1. Si located at the Σ5 (001) twist grain boundary of fcc Ir, substituting on the most open Ir site, one solute atom per 0.74 nm²: r2SCAN (remark: this method missed its lab check) segregation energy from a substitutional site in bulk Ir (negative if bound) 0.10 eV
2. S at the coincidence interface of Ir(111) with Ti-terminated TiN(111), substituting on the most open Ir site, one solute atom per 1.02 nm², matched at 16:13 surface cells, rotated by 13.9°, TiN strained by 0.8% and 0.8%: r2SCAN (remark: not checked against measurements; an idealized interface, with no sites tried inside the TiN) segregation energy from a substitutional site in bulk Ir (negative if bound) -0.72 eV
3. Si at the coincidence interface of Ir(111) with Si-terminated 3C-SiC(111), substituting on the most open Ir site, one solute atom per 0.77 nm², matched at 4:3 surface cells, rotated by 30°, SiC strained by 1.9% and 1.9%: r2SCAN (remark: not checked against measurements; an idealized interface, with no sites tried inside the SiC) segregation energy from a substitutional site in bulk Ir (negative if bound) -0.68 eV
4. interfacial Th in the Ir(111)/SiO2(0001) coincidence interface (crystalline SiO2, α-quartz structure, O-terminated), one solute atom per 0.83 nm², matched at 13:4 surface cells, rotated by 13.9°, SiO2 strained by -0.4% and -0.4%: r2SCAN (remark: not checked against measurements; an idealized interface, with no sites tried inside the SiO2; the partner has distorted) segregation energy from a substitutional site in bulk Ir (negative if bound) (most stable site) -8.01 eV
5. P at the coincidence interface of Ir(111) with β-Si3N4(0001), one solute atom per 1.60 nm², matched at 25:3 surface cells, rotated by 30°, Si3N4 strained by 3.2% and 3.2%: PBEsol (remark: not checked against measurements; an idealized interface, with no sites tried inside the Si3N4) segregation energy from a substitutional site in bulk Ir (negative if bound) (most stable site) -2.24 eV